Calculated properties

AuCuNi3Sn2 (space group Cm), (010) surface, 9.8 Å film by r2SCAN meta-GGA → electronic DOS in a window of about ±0.2 eV centered on the Fermi energy 0.640 states/eV per atom